First-principles data

compound	symmetry	case	method	result	experiment
Eu3MgSi2O8	P2_1/c	-	r2SCAN	density ρ 6.19 g/cc; decomposition energy (negative if stable) -3 meV/atom; crystal binding energy relative to isolated atoms 6.08 eV/atom	-
KSnBr3	P21/m	-	r²SCAN+rVV10	density ρ 3.97 g/cc; decomposition energy (negative if stable) 16 meV/atom; crystal binding energy relative to isolated atoms 3.06 eV/atom	-
Rb3Sn2F7	Fmm2	-	r2SCAN	density ρ 3.86 g/cc; decomposition energy (negative if stable) 66 meV/atom; crystal binding energy relative to isolated atoms 3.91 eV/atom	-
KSrP	P-62m	-	r²SCAN+rVV10	density ρ 2.83 g/cc; decomposition energy (negative if stable) 97 meV/atom; crystal binding energy relative to isolated atoms 2.97 eV/atom	-
Rb2HgCdBr6	Fm-3m	-	r²SCAN+rVV10	density ρ 4.82 g/cc; decomposition energy (negative if stable) 59 meV/atom; crystal binding energy relative to isolated atoms 2.51 eV/atom	-
kawazulite (Bi2Te2Se)	-	-	r²SCAN+rVV10	density ρ 7.56 g/cc; decomposition energy (negative if stable) -12 meV/atom; crystal binding energy relative to isolated atoms 2.91 eV/atom	density 8.08 g/cm³ (kawazulite, calculated from X-ray cell)
Be4SiC3	R-3m	-	r2SCAN	density ρ 2.95 g/cc; crystal binding energy relative to isolated atoms 5.38 eV/atom	-
CdTlAs	P4/nmm	-	PBE	density ρ 7.93 g/cc; decomposition energy (negative if stable) 12 meV/atom; crystal binding energy relative to isolated atoms 1.97 eV/atom; electronic density of states at the Fermi level N(EF) 0.13 per eV per atom	-
BeAs2	I4_1/amd	-	r2SCAN	density ρ 4.67 g/cc; decomposition energy (negative if stable) 20 meV/atom; crystal binding energy relative to isolated atoms 3.40 eV/atom	-
Li2SrNF	Cmcm	-	r²SCAN+rVV10	density ρ 3.30 g/cc; crystal binding energy relative to isolated atoms 3.82 eV/atom	-
Ca2CdUO6	P2_1/c	-	r2SCAN	density ρ 6.29 g/cc; decomposition energy (negative if stable) 35 meV/atom; crystal binding energy relative to isolated atoms 5.74 eV/atom	-
Ba2LaSbO6	R-3	-	r2SCAN	density ρ 6.49 g/cc; decomposition energy (negative if stable) -78 meV/atom; crystal binding energy relative to isolated atoms 5.62 eV/atom	-
Na2HgSn	Cmcm	-	r²SCAN+rVV10	density ρ 5.48 g/cc; decomposition energy (negative if stable) 36 meV/atom; crystal binding energy relative to isolated atoms 1.87 eV/atom; electronic density of states at the Fermi level N(EF) 0.16 per eV per atom	-
LuScAu2Ge2	P3m1	-	r2SCAN	density ρ 10.89 g/cc; decomposition energy (negative if stable) 2 meV/atom; crystal binding energy relative to isolated atoms 4.63 eV/atom; electronic density of states at the Fermi level N(EF) 0.12 per eV per atom	-
SrCuAg	Imm2	-	r2SCAN	density ρ 6.21 g/cc; crystal binding energy relative to isolated atoms 2.98 eV/atom; electronic density of states at the Fermi level N(EF) 0.362 per eV per atom	-
Mg2PtGa	Fm-3m	-	r2SCAN	density ρ 7.85 g/cc; decomposition energy (negative if stable) 193 meV/atom; crystal binding energy relative to isolated atoms 3.50 eV/atom; electronic density of states at the Fermi level N(EF) 0.32 per eV per atom	-
orthorhombic PbCl2	-	ISPIN = 1	r2SCAN	density ρ 5.76 g/cc; crystal binding energy relative to isolated atoms 3.20 eV/atom	PbCl2 (Pnma): cohesive energy 797.8 kJ/mol (298 K); PbCl2 (cotunnite (Pnmb), Pnma): density 5.906 g/cm³ (299 K, X-ray diffraction)
Na2O	Fm-3m	-	rev-vdW-DF2	density ρ 2.41 g/cc; decomposition energy (negative if stable) -363 meV/atom	density 2.39 g/cm³ (fluorite, X-ray)
LiTcO3	Pm-3m	-	r2SCAN	density ρ 4.58 g/cc; crystal binding energy relative to isolated atoms 4.95 eV/atom; electronic density of states at the Fermi level N(EF) 0.247 per eV per atom	-
Cu2Th3P2O4	R-3m	-	r2SCAN	density ρ 8.84 g/cc; crystal binding energy relative to isolated atoms 6.63 eV/atom	-
ThRh2Ge2	P4/nmm	-	r2SCAN	density ρ 10.64 g/cc; decomposition energy (negative if stable) -39 meV/atom; crystal binding energy relative to isolated atoms 5.86 eV/atom; electronic density of states at the Fermi level N(EF) 0.59 per eV per atom	-
Ga2IBr	P-1	-	r²SCAN+D4	density ρ 4.38 g/cc	-
PbBi2Po4	R-3m	-	r²SCAN+rVV10	density ρ 9.31 g/cc; crystal binding energy relative to isolated atoms 2.77 eV/atom	-
NaAl2Se3I	Cm	-	r²SCAN+rVV10	density ρ 3.57 g/cc; decomposition energy (negative if stable) 71 meV/atom; crystal binding energy relative to isolated atoms 3.65 eV/atom	-